Simulation summary

According to derived from diffusion Monte Carlo on cohesion (with LDA's fixed nodes) and from the RPA on formation and cohesion (on r2SCAN's orbitals), B4C (Cmc2_1) has a RPA underestimation of the cohesive energy of 0.43 eV atom⁻¹.